Q: What does RPBE+D4 give for Ru diffusion in bulk Cu (remark: the same calculation in r2SCAN missed its lab check)?
A: The energy of substitutional Ru above the most favourable Ru configuration there is 0.00 eV and the energy of the Ru_Cu–V_Cu pair relative to the most stable Ru state there is 1.68 eV.

Q: What does r²SCAN give for Ru transport along the Σ11 (113)/[1-10] symmetric tilt grain boundary in face-centred cubic Rh (remark: this method missed its lab check)?
A: The energy of substitutional Ru above the most favourable Ru configuration there is 0.00 eV.